When In1 N3 Sc2 (I4/mmm) (under an applied pressure of 5 GPa) is calculated with r2SCAN, the lattice parameter a is 3.198 Å, the c lattice constant is 13.64 Å, the ρ is 5.875 g cm⁻³, the average nearest-neighbor distance ⟨dNN⟩ is 2.221 Å, the smallest first-neighbour distance of nitrogen is 2.202 Å and the maximum first-shell bond length around nitrogen is 2.331 Å.
When Cd1 O6 Sn1 Te1 (P312) is calculated with HSE06, the lattice parameter a is 5.271 Å, the c lattice constant is 4.847 Å, the ρ is 6.475 g cm⁻³ and the average nearest-neighbor distance ⟨dNN⟩ is 1.988 Å.